First-principles data

crystal & space group & functional & average distance from In to its 5 nearest neighbors [Å] \\
\hline
InGaSc$_{6}$N$_{8}$ & Fmm2 & DFT-PBE & 2.260 \\
YInAl$_{2}$O$_{6}$ & Imm2 & DFT-PBE & 2.218 \\